Calculated properties

PET-MAD-S 1.6 (machine-learned potential) run on rhombohedral CaPd4Ga2Al [No. 166] finished: lowest optical phonon at the zone centre (negative if imaginary) = 67.05 cm⁻¹
r²SCAN run on tetragonal Ca2RhNiGe2 [No. 115], neutral V_{Ca} defect, 24 atoms per supercell finished: density of states within about 0.4 eV of the Fermi level = 0.730 states/eV per atom
HSE run on NaAlP2Se6, As_{P} defect in a sheet, 7.14% As-doped finished: calculated widest gap near the Fermi level = 2.993 eV, calculated gap between filled and empty levels = 2.993 eV
BEEF-vdW run on monoclinic Co2Ge3 [No. 15] finished: density of states within about 0.2 eV of the Fermi level = 0.481 states/eV per atom
HSEsol run on rhombohedral GaAl3BAs5 [No. 160] finished: calculated band gap = 0.9 eV
GGA-PBEsol run on CdZn3STe3 [Pmm2] finished: calculated widest gap near the Fermi level = 0.544 eV, calculated gap between filled and empty levels = 0.544 eV
r²SCAN+rVV10 run on BaIrNiCu [R3m], Ag substituting for Ir, 1 in 8 finished: substitution energy = 0.4 eV
DFT-LDA run on tetragonal Sr2RhAuN [No. 123] finished: density of states within about 0.4 eV of the Fermi level = 0.388 states/eV per atom
v2-sregTM run on cubic Po2S3O [No. 224] finished: density of states within about 0.4 eV of the Fermi level = 0.291 states/eV per atom
HISS run on trigonal RbGaSbH [No. 156], (11-20) surface, film 10.9 angstroms in thickness finished: ionization potential = 4.5 eV
OFR2 run on tetragonal YV2Pd9 [No. 123] finished: density of states within about 0.4 eV of the Fermi level = 0.694 states/eV per atom, spin polarisation near the Fermi level = 54.44 %, largest spin moment on one atom = 1.148 μB
GGA-PBEsol run on Ti3AuC [Pm-3m], Si substituting for C, 1 in 8 finished: substitution energy = 4.5 eV